Simulation summary

1. a-HfO2 (6.7 OH/nm²), surface Hf atom (bonded to 7 O, and to O of the adsorbate; 2.5 Å below the adsorbate-free surface's top heavy atom) beside intact adsorbed Si(OEt)4, coverage 0.84 per nm²: r²SCAN ΔSCF on r²SCAN+rVV10 geometries (remark: its lab check passed, but had no case like this; one small patch, and a learned potential made the glass; its calibration, in a metal, may not carry over; a bond of the surface opens; less sure for a transition metal in a compound) hafnium 4f7/2 ionisation energy referred to the adsorbate-free surface's vacuum level after calibration against a single measured line 21.09 eV